Calculated properties

Task: estimate the r²SCAN+SOC result for holes in BaCa2Te3 in P-3m1.
Answer: thermopower at 600 K for a doping level of 1e+21 cm⁻³ 45 μV K⁻¹

Q: What does HSE06+SOC give for n-type carriers in TaNiTe5 in Cmcm?
A: The thermopower at 600 K for a doping level of 1e+18 cm⁻³ is -3 μV K⁻¹, the thermopower at 600 K for a doping level of 1e+19 cm⁻³ is -3 μV K⁻¹, the thermopower at 600 K for a doping level of 1e+20 cm⁻³ is -3 μV K⁻¹ and the thermopower at 600 K for a doping level of 1e+21 cm⁻³ is -5 μV K⁻¹.

Q: What does r²SCAN+SOC give for n-type carriers in YAg2ScO4 in P-3m1?
A: The thermopower at 600 K for a doping level of 1e+21 cm⁻³ is -57 μV K⁻¹.

Q: What does HSE06+SOC give for holes in Ba7Pd(BO3)6 in R-3 (remark: The holes are so heavy that they may hop rather than move in bands, which the calculation assumes)?
A: The thermopower at 600 K for a doping level of 1e+18 cm⁻³ is 791 μV K⁻¹, the thermopower at 600 K for a doping level of 1e+19 cm⁻³ is 593 μV K⁻¹, the thermopower at 600 K for a doping level of 1e+20 cm⁻³ is 394 μV K⁻¹ and the thermopower at 600 K for a doping level of 1e+21 cm⁻³ is 192 μV K⁻¹.